Calculated properties

Calculations on Ba₃Mg₃Pd₃ZnCd₂ (Cm) with r²SCAN+SOC (remark: doubtful: it includes the strain energy of another functional's geometry) yield an energy of mixing from BaMgPdZn and BaMgPdCd in the R3m structure of 1.513 meV/atom.